{"compound": "bixbyite In2O3", "system": "Sr_In defect, In(S6) site, q = -1, without phonon-carrier scattering", "method": "r²SCAN + T-matrix and Boltzmann transport", "remark": "this method missed its lab check on dopants that give free carriers; the defect's scattering is probably a little low", "defect concentration n_d that lowers κ_L by 10% at room temperature [cm⁻³]": 1.1e+20}
{"compound": "beta-SiC", "system": "C_i defect, 3C polytype, charge 0, spin 1, about D2d symmetry, nucleus: Si with 4 C at 1.87 to 1.89 Å, 7.33 Å from the atom with the most spin, mean of 8 alike", "method": "HSE06", "remark": "the isotropic part lacks core polarization", "²⁹Si isotropic hyperfine coupling constant [MHz]": -3.52, "anisotropic ²⁹Si hyperfine constant b (A∥ = a + 2b) [MHz]": -0.07}
{"compound": "Ta(CH3O)2(NH)* isomerization to Ta(CH3OH)(CH3O)N* on ε-TaN(10-11) (N termination)", "method": "optB88-vdW//rev-vdW-DF2", "remark": "this method puts whole depositions too far uphill", "reaction energy relative to isolated adsorbed species, without coadsorbate interactions [eV]": 1.35}
{"compound": "clean GaN(000-1) 2x2, Ga adatom model", "system": "reaction AlCl3(g) → AlCl2* + Cl* (dissociative adsorption; AlCl2 goes to the N rest atom and Cl to the Ga adatom) at an adatom and the nearest rest atom (bare Ga and bare N), 1.05 nm² supercell", "method": "transition-state theory on RPBE//r²SCAN+rVV10", "remark": "r2SCAN+rVV10 missed its lab check on barriers", "log10(k/s⁻¹) from the adsorbed state at 700 °C": 11.1, "log10(k/s⁻¹) from the adsorbed state at 900 °C": 11.5, "log10(k/s⁻¹) from the adsorbed state at 1100 °C": 11.8}
{"compound": "gas-phase dissociative electron attachment e⁻ + HfF4(NHMe2) → HfF3(NHMe2) + F⁻", "method": "ωB97M-V//ωB97X-D3(BJ)", "remark": "not checked against measurements", "thermochemical threshold at 0 K [eV]": 3.73}
{"compound": "(2×2)-O/Ru(0001) (0.25 ML, hcp hollow)", "system": "C atom (bonded to H and 2 C) of intact adsorbed hexafluoroacetylacetone (enol), surface coverage 0.99 nm⁻²", "method": "r²SCAN ΔSCF on r²SCAN+rVV10 geometries", "remark": "not checked against measurements", "core-level C 1s binding-energy shift (relative to C bonded to H and 2 C in gaseous Hhfac, after adding the adsorbate-free surface's work function) [eV]": -2.46, "initial-state part of the C 1s shift (relative to C bonded to H and 2 C in gaseous Hhfac, after adding the adsorbate-free surface's work function) [eV]": 0.16, "final-state (screening) part of the C 1s shift (relative to C bonded to H and 2 C in gaseous Hhfac, after adding the adsorbate-free surface's work function) [eV]": -2.62}
{"compound": "α-Al2O3", "space_group": "R-3c", "system": "Cu_Al defect, charge 0, spin 1, about C3 symmetry, nucleus: O with 4 Al at 1.86 to 1.97 Å, 4.66 Å from the atom with the most spin, mean of 3 alike", "method": "HSE06", "¹⁷O A-tensor eigenvalue of smallest magnitude [MHz]": -0.24, "intermediate-magnitude principal value of the ¹⁷O hyperfine tensor [MHz]": -0.26, "¹⁷O principal hyperfine coupling constant (largest in magnitude) [MHz]": -2.63, "A_iso^core(¹⁷O) [MHz]": 0.57}
{"compound": "bare monoclinic HfO2(001)", "system": "surface Hf atom (bonded to 4 O, and to F of the adsorbate; 0.8 Å below the adsorbate-free surface's top heavy atom) beside reacted HF (split into F (on Hf) and H (on O)), coverage 0.95 per nm²", "method": "HSE06 ΔSCF on r²SCAN+rVV10 geometries", "remark": "its lab check passed, but had no case like this; the surface is metastable, as it has a lower form; its calibration, in a metal, may not carry over; other products may be lower; less sure for a transition metal in a compound", "Hf 4f7/2 XPS peak position on a binding-energy scale zeroed at the adsorbate-free surface's vacuum level and calibrated with one measured line [eV]": 22.11}
{"compound": "wurtzite AlN:La with 16.7% cation substitution and La columns running along the c axis", "system": "homogeneous ferroelectric switching via the layered hexagonal (h-BN-like) state, Al40La8N48 supercell, zero external stress", "method": "PBEsol", "remark": "not checked against measurements", "transition-state energy for polarization switching, relative to the initial polar state [meV per formula unit]": 293.6, "energy of the switched state relative to the initial state, with the dopant sites unchanged [meV per formula unit]": -0.2, "spontaneous polarization P_s (half the switched charge along c) [μC/cm²]": 120.0}
{"compound": "AlN(0001), with NH2 on three in four of the top Al atoms and NH3 on the rest", "system": "reaction Ru(cymene)(chd) → Ru(cymene)* + chd (Ru(cymene)(chd) = (1,3-cyclohexadiene)(p-cymene)ruthenium), 1.00 nm² cell", "method": "rev-vdW-DF2//r²SCAN+rVV10", "remark": "r2SCAN+rVV10 missed its lab check on barriers; a lower path may exist; crowded by its periodic images; from a constrained structure, not a true saddle; the polar slab has an unscreened field", "E_a from the adsorbed state [eV]": 2.80}
{"compound": "gaseous (dimethylamino)silane (SiH3(NMe2))", "system": "C atom (bonded to 3 H and N; one of 2 alike), isolated gas-phase molecule", "method": "r²SCAN ΔSCF on r²SCAN+rVV10 geometries", "carbon 1s ionisation energy referred to the vacuum level and calibrated against one measured line [eV]": 291.55, "ΔE_B(C 1s) relative to C bound to 4 H in CH4(g) [eV]": 0.71, "C 1s binding-energy shift excluding final-state relaxation, relative to C coordinated to 4 H in gaseous CH4 [eV]": 1.27, "core-hole screening part of the C 1s CLS relative to C coordinated to 4 H in an isolated CH4 molecule [eV]": -0.56}
{"compound": "AlHI2 adsorbed on Cu(111)", "method": "optB88-vdW//rev-vdW-DF2", "remark": "the same calculation in rev-vdW-DF2 missed its lab check", "surface binding energy of the adsorbate, E_b (negative if bound) [eV]": -2.16, "formation energy, ΔE_form, using solid Al, HI gas and H2 gas as references [eV]": -3.80}
{"compound": "K adatom on a free-standing 1T-TiS2 monolayer containing a single top-layer S vacancy", "method": "rev-vdW-DF2 on r²SCAN+rVV10 geometries", "remark": "not checked against measurements", "E_b(top→bottom) through the sheet, referenced to the landing site [eV]": 4.38, "penetration barrier from below, relative to the landing site [eV]": 4.35}
{"compound": "isolated Cu adatom on W(110) with 25% Ga in the top layer", "method": "PBEsol", "remark": "the same calculation in r2SCAN+rVV10 missed its lab check on metal adatoms; the added element's arrangement is assumed", "E_ads (vs. isolated atom, negative = bound) [eV]": -3.769}
{"compound": "conversion of adsorbed CH2CH(CH2)O and adsorbed oxygen into adsorbed CH2CH(CH)O and adsorbed OH on Mo(321)", "method": "harmonic transition-state theory on rev-vdW-DF2", "remark": "this method missed its lab check on barriers", "log10 of the forward rate constant in s⁻¹ at 200 °C, per site at unit coverages": -4.8, "log10 of the forward rate constant in s⁻¹ at 300 °C, per site at unit coverages": -1.7, "log10 of the forward rate constant in s⁻¹ at 400 °C, per site at unit coverages": 0.5, "log10 of the reverse reaction rate per site in s⁻¹ at unit coverages and 300 °C": 3.1}
{"compound": "wurtzite ZnO", "space_group": "P63mc", "system": "Cu on Zn's site next to interstitial H, charge 0, Cs symmetry, local vibrational mode: the 4th highest of 4, mostly of atoms other than the defect's H, in a phonon gap", "method": "r²SCAN", "remark": "its lab check passed, but had no case like this", "Δω_harm (H→D at the defect) [1/cm]": -11.1, "harmonic H/D frequency ratio with the defect's H replaced by D": 1.034, "¹⁶O → ¹⁸O isotope shift of the harmonic frequency for an O atom 0.99 Å from the defect H atom [1/cm]": -12.7}
{"compound": "polar orthorhombic (Pca21) ZrO2 with La on 6.25% of the cation sites, compensating vacancies on 1.56% of the O sites and uncompensated vacancies on 3.12% of the O sites", "system": "stress-free, one quasi-random Zr30La2O61 cell", "method": "HSE06", "remark": "not checked against measurements", "computed E_g (counting any defect levels) [eV]": 1.06}
{"compound": "Al3Zr", "space_group": "I4/mmm", "system": "Al vacancy, the 4e Al site, D023 structure", "method": "PBEsol + dilute-defect thermodynamics", "remark": "not checked against measurements", "effective defect formation energy in the stoichiometric compound at low temperature [eV]": 1.66}
{"compound": "amorphous SiO2 with a methylated surface, used as a model of SiOCH, having 2.8 Si-CH3 and 1.4 OH per square nanometer", "system": "reaction PhPO3H2 → C6H6O3P* + H* (by O-H scission, opening one of the surface's Si-O bonds; PhPO3H2 = phenylphosphonic acid), supercell area 1.45 nm², p_gas = 10 Pa", "method": "transition-state theory on ωB97M-V//r²SCAN+rVV10", "remark": "r2SCAN+rVV10 missed its lab check on sticking probabilities; a lower path may exist; one patch of a glass that a learned potential made; the slab may have a lower form; with estimated vibrations", "log10(k/s⁻¹) from the adsorbed state at 250 °C": -3.8}
{"compound": "low-density a-InGaZnO4 (ρ = 5.24 g/cm³)", "system": "Ga atom (bonded to 4 O at 1.80 to 1.90 Å), pristine, quenched model 1", "method": "HSE06 on r²SCAN geometries", "remark": "such values missed their lab check; a learned potential made the glass; the sign means little, as η is near 1", "⁷¹Ga quadrupole coupling constant (C_Q) [MHz]": -20.4}
{"compound": "the reaction cyclo[CCCH2CH2CCCH2CH]* → cyclo[CCCH2CHCCCHCH2]* + H* on Ir(211)", "method": "RPBE//rev-vdW-DF2", "remark": "not checked against measurements", "reaction energy relative to isolated adsorbed species, without coadsorbate interactions [eV]": -0.09}
{"compound": "Si–O bond-breaking reaction of SiH(SiH3)2-OH (a cluster representing silicon) with HF in water", "system": "with 3 extra explicit water molecules and 1 M etchant, via an associative route", "method": "LC-ωPBE-D3(BJ)/SMD//B3LYP-D4", "remark": "this method missed its lab check; in ωB97M-V/SMD it lies below a neighboring minimum, so is no barrier from that side", "relative Gibbs free energy of TS1 (Si-F bond forming and 2 H transfers, 25 °C, separated reactants set to zero) [kJ/mol]": 55.5, "Gibbs free energy of TS2 (Si–O bond cleavage with 2 H transfers) relative to the separated reactants at 25 °C [kJ/mol]": 59.1}
{"compound": "gas-phase ion-pair dissociation e⁻ + CHF=CH → CHFC⁺ + H⁻ + e⁻", "system": "parent molecule: 2-fluorovinyl radical", "method": "r²SCAN-D4//ωB97X-D3(BJ)", "remark": "not checked against measurements", "thermochemical threshold at 0 K [eV]": 14.46}
{"compound": "zinc-blende GaAs", "space_group": "F-43m", "system": "interstitial W, neutral", "method": "r²SCAN + T-matrix and Boltzmann transport", "remark": "this method missed its lab check", "k_L (300 K, defect conc. 1e17 cm⁻³) [W/(m K)]": 42.4, "lattice thermal conductivity κ_L (300 K, 1e18 defects/cm³) [W/(m K)]": 41.3, "lattice thermal conductivity at room temperature for a defect concentration of 1 × 10¹⁹ cm⁻³ [W/(m K)]": 34.1, "k_ph (300 K, defect conc. 1e20 cm⁻³) [W/(m K)]": 17.6, "phonon thermal conductivity at room temperature and a defect density of 1 × 10²¹ cm⁻³ [W/(m K)]": 6.47}
{"compound": "the gas-phase ion-pair formation e⁻ + Co(CO)2(NO)(CNMe) → Co(CO)2(CNMe)⁺ + NO⁻ + e⁻", "system": "CNMe: methyl isocyanide", "method": "ωB97M-V//ωB97X-D3(BJ)", "remark": "not checked against measurements; far from the other functionals; spin-contaminated", "thermochemical threshold at 0 K [eV]": 7.36}
{"compound": "H-terminated Si(001)-(2×1)", "system": "reaction SnCl4(g) + H* → SnCl3* + HCl(g) (exchange with a surface group; the two bonds swap partners) at a surface Ge atom next to Si, 2.36 nm² supercell", "method": "ωB97M-V//r²SCAN+rVV10", "remark": "not checked against measurements", "E_ads of the unreacted molecule (negative = bound) [eV]": -0.48, "E(separated products) − E(separated reactants) [eV]": -0.57, "energy change from separated reactants to products still adsorbed on the surface [eV]": -0.84, "energy needed to release the adsorbed product into the gas phase [eV]": 0.27}
{"compound": "the reaction CH3CH* → CH3* + CH* on N/Ti-terminated TiN(100)", "method": "harmonic transition-state theory on optB88-vdW//rev-vdW-DF2", "remark": "the same calculation in rev-vdW-DF2 missed its lab check on barriers", "log10(k_f/s⁻¹) at 200 °C": 0.0, "log10(k_f/s⁻¹) at 300 °C": 2.3, "log10(k_f/s⁻¹) at 400 °C": 4.0, "log10 of the reverse reaction rate per site in s⁻¹ at unit coverages and 300 °C": 4.9}
{"compound": "gas-phase ligand-exchange reaction ScCl3 + AlI3 → ScCl2I + AlClI2", "method": "PBE0-D3(BJ)//ωB97X-D3(BJ)", "remark": "not checked against measurements", "molar reaction enthalpy Δ_rH at T = 298 K [kJ/mol]": 2.9}
{"compound": "solid MgNb2(C2H6O)2(OEt)12 (C2H6O has SMILES CCO)", "system": "molecular crystal, space group P-1, 1 formula unit per primitive cell, an ordered model of a disordered crystal", "method": "rev-vdW-DF2", "calculated density [g/cc]": 1.370}
{"compound": "LuRuB4", "space_group": "Pbam", "system": "structure optimized with r2SCAN, axes chosen so that b > a > c", "method": "PBEsol + Boltzmann transport with a constant mean free path", "remark": "not checked against measurements", "[ρ(B) − ρ(0)]/ρ(0) (orbital, B ⊥ J, mean of three axes, Bλ = 100 T nm) [%]": 1.5, "[ρ(B) − ρ(0)]/ρ(0) (orbital, B ⊥ J, mean of three axes, Bλ = 1000 T nm) [%]": 42, "orbital Δρ/ρ (B ∥ I, three-axis average, Bℓ = 100 T nm) [%]": 0.44, "orbital Δρ/ρ (B ∥ I, three-axis average, Bℓ = 1000 T nm) [%]": 8.9}
{"compound": "isolated slab with 8 metal-atom layers built from bulk ferroelectric Pca21 Hf0.5Zr0.5O2 in the (011) orientation", "system": "2 H2O adsorbed for every 37 Å² of each face, alternately stacked Hf and Zr planes, polar direction parallel to c", "method": "r²SCAN on r²SCAN+rVV10 geometries", "remark": "not checked against measurements; it may have no barrier to the lower form; sensitive to the arrangement of H; only metastable", "electron potential energy in vacuum outside the positive polar surface minus that outside the negative one [eV]": -2.14}
{"compound": "Ti5Si3", "space_group": "P63/mcm", "system": "O trapped at a vacancy of Si, O next to 3 Ti, including the vacancy's formation, O taken from H2O with release of H2, removed Si referred to the pure element", "method": "r²SCAN+rVV10 on rescaled r²SCAN geometries", "remark": "not checked against measurements; a site further from the vacancy may bind it more", "energy of solution ΔE_sol (ZPE not included) [eV]": 1.59, "energy of dissolution (r2SCAN ZPVE included) [eV]": 1.35}